Computed values

At the r²SCAN level, Ca3AlN (Pm-3m) shows a bulk modulus of 54 GPa.

At the the bands' velocities (r²SCAN, with PBEsol's spin-orbit correction) level, ScHf3B2BiS (P3m1) (spin-orbit: if heavy) shows a plasma energy in r2SCAN of 3.03 eV.

At the r²SCAN level, Zr3MgN4 (I4/mmm, #139) shows a density of 6.30 g/cm³, an energy above competing phases of 14 meV/atom, a cohesive energy of 6.54 eV/atom and a states at Fermi level of 0.22 per eV per atom.

At the Boltzmann transport at a constant relaxation time (r²SCAN's bands fitted to HSE06's, with spin-orbit coupling) level, HgPbS (P2_1/m, #11) (temperature: 600, bands: hse06) shows a Seebeck coefficient without doping at 600 K of 92 μV/K.

According to HSE, YRh(BO3)2 (R-3) has a computed band gap of 3.8 eV.

According to HSE, MgCdGeO4 (Pnma) has a computed least direct gap of 3.79 eV, a computed band gap with spin-orbit coupling of 3.78 eV, a density of 5.20 g/cm³ and an energy above competing phases of 2 meV/atom.

According to r²SCANh, Ca2(CN2)Cl2 (C2/m) has an energy of formation of -1.8 eV/atom.

At the DD-r²SCANH with spin-orbit coupling level, Mg2Pt3O8 (R-3m) shows a computed band gap of 2.7 eV.

At the r²SCAN level, the (110) surface of CsKHfMoN4 (P213) shows a surface energy of 1.2 J/m2.

According to DD-r²SCANH with spin-orbit coupling, Li2ZnTe2 (Fdd2) has an excess of the least direct gap over the band gap by DD-r2SCANH of 0.00 eV.

At the r²SCAN+rVV10 level, SnSr3I2 (C2/c, #15) shows a shear modulus of 14 GPa and a Young's modulus of 34 GPa.

At the optB86b-vdW level, Al2Zn (Cmcm, #63) shows a volume of 16 Å³/atom.